First-principles data

| formula | symmetry | system | method | remark | result | experimental value |
|---|---|---|---|---|---|---|
| BaSrTi₂O₆ | No. 107 | neutral vacant strontium site (Va(Sr)), Sr-rich limit | r²SCAN | - | formation energy 9.21 eV | - |
| Ti₃Sn₇O₂₀ | No. 65 | niobium replacing titanium (Nb(Ti)), Wyckoff 4l, x/a = 0, y/b = 0.5, z/c = 0.3 | HSE | further charges may be stable | transition level above valence band (+1/0) 2.88 eV; transition level below conduction band (+1/0) 0.82 eV | - |
| YPdIn | P-62m | (11-21) surface, ending in 2 Pd over 2 Y and, on the other side, ending in PdIn over Y | r²SCAN | - | mean surface energy 1.14 J/m²; mean tensile surface stress averaged over directions 1.1 N/m | - |
| Li2TaNbO6 | R3 | F on O's site, site 9b at 0.05 0.34 0.78, in the growth that favours it most | r2SCAN with HSE06 band edges | further charges may be stable | formation energy with Fermi level at valence band top (charge +1) -3.39 eV; formation energy with Fermi level at valence band top (charge 0) 0.93 eV | - |
| (112̄0)-oriented In₆MoO₁₂ surface | No. 148 | In-terminated, with O, O, In and O beneath, from the bulk band edges | HSE | - | ionization potential 6.73 eV | - |
| CaAuGa6 | P4/mmm | (101) surface, ending in half a plane of Ca over Ga | r²SCAN | - | tensile surface stress averaged over directions 1.3 N/m | - |
| (001)-oriented Sr₅Sn₃ surface | No. 140 | Sn-terminated, with 2 Sr beneath | r²SCAN | - | work function 4.15 eV | - |
| Ba₅Si₂N₆ | No. 19 | potassium replacing barium (K(Ba)), lattice site 4a (0.17 0.74 0.23), host decomposition products as atomic reservoirs | r2SCAN with HSE06 band edges | further charges may be stable | formation energy with Fermi level at valence band top (charge +1) 2.42 eV; formation energy with Fermi level at valence band top (charge 0) 1.67 eV; formation energy with Fermi level at valence band top (charge -1) 2.23 eV | - |
| CaLa2Ag3 | P4/mmm | (001) surface, ending in half a plane of Ca over Ag | r²SCAN | - | outer atoms move out from slab middle (Ca) -0.35 Å | - |
| θ-Al2O3 | C2/m | Hf on Al's site next to Hf on Al's site | PBE0 | the host may rearrange around Hf_Al–Hf_Al(-1) | transition level above valence band (0/-1) 6.24 eV | - |
| wurtzite CdS | - | - | r2SCAN+rVV10 | - | energy above hull 0.0 meV/atom; cohesive energy 2.99 eV/atom; density 4.79 g/cm³ | cohesive energy = 538 kJ/mol (heats of formation), density = 4.8 g/cm³ (hexagonal) |
| BaTeS₃ | No. 62 | barium-on-tellurium antisite (Ba(Te)) | r2SCAN+rVV10 with HSE06 band edges | further charges may be stable | zero phonon line (hole capture at charge +1) 1.36 eV; relaxation energy (hole capture at charge +1) 0.99 eV; mean phonon energy (hole capture at charge +1) 16 meV; lower bound on the Huang Rhys factor (hole capture at charge +1) 60.9; classical barrier to nonradiative capture (hole capture at charge +1) 0.03 eV | - |
| (010)-oriented Ag₃AsS₄ surface | No. 31 | terminated by 2 S, with 2 Ag beneath, from the bulk band edges | r²SCAN | - | electron affinity 4.96 eV | - |
| CaP2O6 | P21/c | (001) surface, ending in O over PO2 and O | r²SCAN | - | outer atoms move out from slab middle (O) -0.01 Å | - |
| NbRhSi | Pnma | (001) surface, ending in Rh over Si | r²SCAN | - | outer atoms move out from slab middle (Rh) -0.20 Å | - |
| Ca₅Ge₃O₁₁ | No. 2 | interstitial hydrogen (Hᵢ), growth conditions giving the lowest defect formation energy | r2SCAN with HSE06 band edges | - | formation energy with Fermi level in mid gap 0.44 eV | - |
| AgCd₂GaTe₄ | No. 121 | neutral vacant silver site (Va(Ag)), Ag-rich limit | r2SCAN+rVV10 | - | unrelaxed formation energy 0.96 eV | - |
| (110)-oriented tetragonal TlS surface | No. 140 | terminated by a half-occupied layer of Tl, with S beneath | r2SCAN+rVV10 | - | outer atoms move out from slab middle (Tl) -0.34 Å | - |
| Na₅Pr₄Si₄O₁₆F | No. 82 | fluorine-on-oxygen antisite (F(O)), 8g site at (0.2, 0.77, 0.05), under growth conditions most favorable to the defect | r2SCAN with HSE06 band edges | - | formation energy with Fermi level in mid gap -0.04 eV | - |
| Tm₃B₅O₁₂ | No. 53 | nitrogen replacing oxygen (N(O)), Wyckoff position 4g (0.25, 0.34, 0.25) | HSE | further charges may be stable; 4f levels left out | transition level above valence band (0/-1) 1.95 eV; transition level below conduction band (0/-1) 5.22 eV | - |
| RaB₂H₆ | No. 160 | - | r2SCAN+rVV10 | - | layer thickness between outermost nuclei 2.80 Å; layer strain when freed -1.4 %; layer spacing in the crystal 4.69 Å; shortest contact between layers 2.48 Å | - |
| La₂Ni₂In | No. 55 | dilute Rh impurity | r²SCAN | it replaces Ni; with a chemical potential of -0.35 eV for the replaced atom | heat of solution from its element -1.25 eV | - |
| MgZnO₂ | No. 26 | iron replacing magnesium (Fe(Mg)) | HSE | - | transition level above valence band (+1/0) 2.92 eV; transition level below conduction band (+1/0) 0.94 eV | - |
| (110)-oriented Ca₆TaO₈ surface | No. 225 | terminated by a half-occupied layer of Ca, with 2 O beneath | r²SCAN | - | tensile surface stress averaged over directions 0.0 N/m | - |
| m-HfO₂ | - | tin-magnesium pair (Sn(Hf)–Mg(Hf)) | HSE | - | binding energy (positive if they attract) (Mg_Hf(0) + Sn_Hf(0) → Mg_Hf–Sn_Hf(0)) 0.30 eV; binding energy (positive if they attract) (Mg_Hf(-2) + Sn_Hf(0) → Mg_Hf–Sn_Hf(-2)) 0.06 eV; binding energy (positive if they attract) (Mg_Hf(-2) + Sn_Hf(-2) → Mg_Hf–Sn_Hf(-4)) -0.44 eV | - |
| (110)-oriented Tb₂Ni₂In surface | No. 65 | terminated by a half-occupied layer of In, with Ni beneath | r²SCAN | - | surface energy 1.55 J/m2 | - |
| Y2Co17 | R-3m | (10-11) surface, ending in half a plane of Co over YCo2 | r²SCAN | - | moment within spheres of topmost atoms (Co) 2.05 μB | - |
| Ba₂WO₃F₄ | No. 9 | interstitial hydrogen (Hᵢ) | r2SCAN with HSE06 band edges | - | emission width at 300 K (hole capture at charge 0) 0.78 eV | - |
| Mg2TiO4 | P4122 | Ti vacancy | r2SCAN with HSE06 band edges | further charges may be stable | emission width at 300 K (electron capture at charge -2) 0.56 eV | - |
| 2H-MoS₂ | No. 194 | vacancy-tantalum pair (Va(S)–Ta(Mo)) | HSE | - | net spin moment (charge -1) 0 μB; net spin moment (charge -2) 1 μB | - |
| InGaZnO₄ | No. 10 | hydrogen-lithium pair (Hᵢ–Li(Zn)), ordered alloy | PBE0 | - | transition level above valence band (+1/0) 0.52 eV | - |
| (100)-oriented Y₅Ir₂ surface | No. 15 | Y-terminated, with Ir beneath | r²SCAN | - | outer atoms move out from slab middle (Y) -0.17 Å | - |